{"compound": "cubic carbon", "space_group": "Fd-3m", "system": "in uniaxial strain normal to (111), lateral lattice held", "method": "r2SCAN", "P-wave modulus M at small strain [GPa]": 1240}
{"compound": "rhombohedral aluminium oxide", "space_group": "R-3c", "system": "corundum-type structure, in uniaxial strain normal to (10-10), lateral lattice held", "method": "r2SCAN", "P-wave modulus M at small strain [GPa]": 502}